Calculated properties

Q: What does r²SCAN+rVV10 give for a surface Hf atom (bonded to 6 O, and to Cl of the adsorbate; 1.7 Å below the adsorbate-free surface's top heavy atom) beside reacted SiH3Cl (split into SiH3 (on Hf and O) and Cl (on Hf)) on hydroxylated (-111) face of monoclinic-phase HfO2 bearing 2.3 terminal and 2.3 bridging OH groups per square nanometer (surface coverage 0.76 nm⁻²) (remark: other products may be lower)?
A: The min. Hf-O bond distance is 2.12 Å, the longest Hf–O bond is 2.27 Å and the surface–adsorbate Hf–Cl bond length is 2.54 Å.